Computed values

Within rSCAN, SrAl2ZrO6 (space group P4/mmm) is found to have a calculated minimum direct energy gap of 2.674 eV. Li2TbMn6Cu3 (space group Ama2) was studied in PBE, where its lattice constant a equals 16.89 Å, its cell length b equals 8.818 Å and its unit-cell parameter c equals 4.887 Å. GeS (space group R3m) was studied in PBEsol, where its C44 equals 57.58 GPa, its Hill-averaged Poisson ratio equals 0.202, its longitudinal sound speed in the polycrystalline material equals 4.908 km s⁻¹, its polycrystalline shear wave velocity equals 2.999 km s⁻¹ and its Debye temperature Θ_D from the average sound velocity equals 368.3 K. ordered LiCl₀.₅I₀.₅ (space group P3m1) was studied in PBEsol, where its density equals 2.851 g/cm^3, its mean NN distance equals 2.443 Å, its lattice constant a equals 4.198 Å, its unit-cell parameter c equals 6.725 Å and its average nearest-neighbor distance at the 4-coordinate Li site equals 2.567 Å.